Mg4Hg2CdF12 in P-31m was studied in the RPA on the volume (on PBEsol's orbitals), where its V_RPA equals 15.08 A^3/atom.